First-principles data

Crystal & Space group & Case & Theory & Remark & Result \\
\hline
Sn$_2$GeS$_2$Se$_4$ & - & ultrathin sheet & TASK & - & VBM depth below vacuum 6.33 eV \\
SrYPb$_6$ & Fm$\bar{3}$m & Ag substitutional on Pb (AgPb), 1 in 24 & PBEsol & doubtful & energy of substitution 0.36 eV \\